Computed values

monoclinic Ga2O3, (O_{i}–O_{i}) defect complex, charge 0, at a 3-fold site of O, C1 but nearly Cs symmetry, atom: one of the defect's two O, with 1 O and 1 Ga as neighbours by DFT (r2SCAN) → bond angle θ(O-O-Ga) 81 °